gas-phase reaction Sn(dmamp)2 + H2O → Sn(OH)(dmamp) + Hdmamp, dmamp: 1-dimethylamino-2-methyl-2-propoxo; transition-state theory on ωB97M-V//PBE0-D3(BJ) (remark: not checked against measurements; the saddle lies below the separated products; the barrier from the reactants' complex may be much higher); log10 of the rate per molecule in s⁻¹ at a co-reactant partial pressure of 100 Pa and 200 °C -2.5; log10 of the rate per molecule in s⁻¹ at a co-reactant partial pressure of 100 Pa and 300 °C -1.7; log10 of the rate per molecule in s⁻¹ at a co-reactant partial pressure of 100 Pa and 400 °C -1.1
the reaction Al(EtCp)(CH3)2* → Al(CH3)2* + (EtCp)* on Al/Co-terminated CoAl(110); optB88-vdW//rev-vdW-DF2 (remark: this method puts whole depositions too far uphill); ΔrE for separately adsorbed species -0.12 eV
H2O + SiH(OH)(SiH3)(SnH3) reaction yielding Si(OH)2(SiH3)(SnH3) + H2 in water, undissociated solutes at 1 mol L⁻¹ in pure water, no explicit solvent molecules; r²SCAN-D4/SMD//B3LYP-D4 (remark: checked against only a few measurements); Gibbs free energy change for the reaction at 25 °C -77.3 kJ mol⁻¹
h-AlN (layers fixed flat) with 25% Y on the cation sublattice in fully substituted c-axis columns, σ = 0, Al36Y12N48 supercell; LDA (remark: not checked against measurements); energy relative to the wurtzite-type (B4) structure 263.4 meV per formula unit
Co-decorated Σ13 [001](320) symmetrical tilt boundary in fcc copper, substitutional at Cu site, 4.34 solute atoms/nm²; r²SCAN + Landauer transport (remark: this method missed its lab check on pure metals' clean boundaries; the solute hardly binds there; the solute's site lies off the boundary plane; the functionals differ widely on the added resistance; what a magnetic solute adds depends strongly on the functional; may not be converged); specific resistance, ↑ spin channel only 0.244 fΩ m²; specific resistance for spin-down electrons 0.391 fΩ m²
Sn-O scission by HOAc (aqueous, SnO2 modeled as the cluster Sn(OH)3-OSn(OH)3), pathway with the entering group first bound to the metal, at 1 M etchant with 3 more explicit waters; PBE0-D3(BJ)/SMD//B3LYP-D4 (remark: this method missed its lab check; the metal has fewer neighbors than in many solids, so may react far more easily than its film; the metal may hold too few waters; ωB97M-V's barriers on metals are below measured ones; forms with a further bridge, which can be much lower, were left out); Gibbs free energy barrier at 25 °C (largest rise from the reactants or any preceding minimum) 51.8 kJ mol⁻¹; log10 of the reaction rate per bond in 1/s from the Eyring equation at 25 °C with 1 M etchant 3.7
α-Al2O3 (R-3c, no. 167), Ca-on-Al substitution, ground-state configuration in each charge state; HSE06 (remark: the supercell may bias an open shell's anisotropy; not checked against measurements); change in defect formation energy at -1.5% volumetric strain under hydrostatic deformation, charge state 0 310 meV; change in defect formation energy at +1.5% volumetric strain under hydrostatic deformation, charge state 0 -307 meV; E_form(ε_biax = -2%) − E_form(ε_biax = 0), (001) plane, q = 0 709 meV; E_form(ε_biax = +2%) − E_form(ε_biax = 0), (001) plane, q = 0 -704 meV; change in defect formation energy at -1% strain under uniaxial stress along [100] for charge state 0, most favorable orientation 102 meV; change in defect formation energy at +1% strain under uniaxial stress along [100] for charge state 0, most favorable orientation -158 meV
amorphous In-Ga-Zn oxide (In:Ga:Zn = 1:1:2), In atom (bonded to 5 O at 2.08 to 2.27 Å), defect-free, quenched sample 4; r²SCAN with semicore states (remark: such values missed their lab check, which had only other elements; a learned potential made the glass); ¹¹⁵In C_Q -125 MHz